Calculated properties

When Zn substituting for As (3-fold site) in Ca3Cu2Mn2As4 (P-3m1) (1 in 12) is calculated with r2SCAN meta-GGA, the density of states within about 0.4 eV of the Fermi level is 0.184 states/eV per atom, the spin polarisation near the Fermi level is 10.57 % and the largest spin moment on one atom is 4.170 μB.
When the (100) face of In$_{2}$Te (C2/m, No. 12) (thickness t = 12.5 Å) is calculated with DFT (PBEsol), the mean distance to the nearest neighbour is 3.042 Å, the distance between the film's outermost nuclei is 11.14 Å and the shortest distance between two atoms is 2.919 Å.
When a neutral Mg vacancy (site 2 of 2) in Mg$_{3}$MoN$_{4}$ (C2/m, No. 12) (48-atom supercell) is calculated with OFR2 (remark: doubtful: the moment doesn't fit the electron count, so bands are partly filled on this k-mesh), the net spin moment of the cell is 1.778 μB and the largest spin moment on one atom is 0.256 μB.
When the (100) face of YPt$_{5}$Al$_{2}$ (I4/mmm, No. 139) (thickness t = 8.1 Å) is calculated with DFT (PBEsol), the density of states within about 0.2 eV of the Fermi level is 0.428 states/eV per atom.